{"formula": "ZrIr4Sn6", "sg": "I-42m", "xc": "SOGGA", "density of states N(E) averaged over approximately E_F ± 0.4 eV [states/eV per atom]": 0.443}
{"formula": "Ca8Mg2In", "sg": "Imm2", "xc": "HSE03", "density of states N(E) averaged over approximately E_F ± 0.4 eV [states/eV per atom]": 0.735}